DFT results

Pb4Sn2SeSTe4 (#5)
functional: AM05
remark: doubtful: the cell and its end members may not have kept one structure
E_mix (ref. Pb2SnSeTe2 and Pb2SnSTe2, both Imm2): 0.228 meV per atom